DFT results

| Formula | Symmetry | System | Theory | Theoretical minimum direct energy gap [eV] |
|---|---|---|---|---|
| InGaS2 | P-3m1 | sheet, 2 layers | HSEsol | 2.434 |
| (100) ordered Ge0.5Si0.5O2 surface | #113 | slab thickness = 8.7 Å | HSE06@PBE | 4.743 |